Calculated properties

B1 lead selenide, point defect W_Pb
functional: DD-RSH-CAM
remark: spin-orbit coupling matters here, and is left out; less sure for a partly filled d or f shell; a charge may not be stable; this method missed its lab check
(+4/+3) defect level above the top of the valence band: 0.01 eV
(+4/+3) defect level below the bottom of the conduction band: 0.52 eV
(+3/+2) defect level above the top of the valence band: 0.02 eV
(+3/+2) defect level below the bottom of the conduction band: 0.52 eV
(+2/+1) defect level above the top of the valence band: 0.17 eV
(+2/+1) defect level below the bottom of the conduction band: 0.37 eV

CaF2 (space group Fm-3m), Re on Ca's site
functional: DD-RSH-CAM
remark: spin-orbit coupling matters here, and is left out; less sure for a partly filled d or f shell; a charge may not be stable; the host's gap may be too wide
(0/-1) defect level above the top of the valence band: 10.44 eV
(0/-1) defect level below the bottom of the conduction band: 2.91 eV
(-1/-2) defect level above the top of the valence band: 10.53 eV
(-1/-2) defect level below the bottom of the conduction band: 2.81 eV

ordered GeSe0.75S0.25 (space group P-1), point defect H_Se, ordered alloy, Wyckoff position 2i, coordinated by 3 Ge at an average distance of 2.57 Å
functional: DD-RSH-CAM
remark: this method missed its lab check
(+1/-1) defect level above the top of the valence band: 0.63 eV
(+1/-1) defect level below the bottom of the conduction band: 0.78 eV

interstitial Ti inside the layer of free-standing monolayer TiS3
functional: r²SCAN+rVV10
remark: a carrier spreads over the cell; the same atoms are lower as another defect; such values missed their lab check
(+1/0) defect level above the top of the valence band: 0.34 eV
(+1/0) defect level below the bottom of the conduction band: 0.18 eV
ε(+1/0) vs. vacuum: -5.25 eV

diamond-cubic germanium (space group Fd-3m), B_Ge-N_Ge complex, total spin moment of 2 μB in the -2 charge state and 1 μB in the -3 charge state
functional: r2SCAN
remark: one charge is never the lowest (negative U); the spin is unsure; it has rearranged away from the named sites; the pair isn't bound at some charges; one charge would lose its carrier to a band; this method missed its lab check
(-2/-3) defect level above the top of the valence band: 0.46 eV
(-2/-3) defect level below the bottom of the conduction band: -0.01 eV

ordered Hf0.5Zr0.5O2 (space group Pc), Ta_Hf-V_Zr complex, ordered phase of the alloy, minimum-energy defect configuration at each q
functional: HSE06
remark: its two charges lie on unlike sites or axes; not checked against measurements
(-3/-4) defect level above the top of the valence band: 5.22 eV

low quartz (silica), C_Si-H_i complex, total spin moment of 0 μB in the +1 charge state and 1 μB in the 0 charge state, with a metastable structure in the +1 charge state
functional: r2SCAN
remark: it has rearranged away from the named sites; one charge is never the lowest (negative U); this method missed its lab check
(+1/0) defect level above the top of the valence band: 4.01 eV
(+1/0) defect level below the bottom of the conduction band: 2.60 eV

cubic scandium oxide, Al_Sc-V_Sc complex, most stable configuration of each charge state
functional: DD-r²SCAN
remark: the pair may not be bound; its two charges lie on unlike sites or axes; not checked against measurements
(0/-3) defect level above the top of the valence band: 2.46 eV
∂(ε(0/-3) − E_VBM)/∂P: 14 meV/GPa
pressure dependence of the (0/-3) level depth below E_C, d(E_C − E_T)/dP: -6 meV/GPa